Simulation summary

3C-silicon carbide, Li$_\text{C}$, charge +3, Li relaxed off the site, like an interstitial beside a vacancy, no free-carrier scattering, 1e20 defects/cm³
functional: HSE06 (partly with r2SCAN force constants) + T-matrix and Boltzmann transport
remark: the same calculation in r2SCAN missed its lab check on dopants that give free carriers; may not be converged in the phonon mesh; from a small supercell, whose images affect the defect strongly
lattice thermal conductivity at 300 K (with only the defect's mass change): 533 W/(m K)